* (001)-oriented polar orthorhombic Hf<sub>0.5</sub>Zr<sub>0.5</sub>O<sub>2</sub> (space group Pca2_1) between short-circuited (110)-oriented molybdenum electrodes, film: ordered alloy of 8 cation planes, electrodes: bcc Mo strained to the film, interfaces: abrupt, single domain, P reference: cubic fluorite, added N at top interface: 1/2 per outermost cation, P direction: away from top interface: PBEsol on r²SCAN+rVV10 geometries (remark: not checked against measurements) internal electric field along the film normal (positive along the polarization) 0.9 MV/cm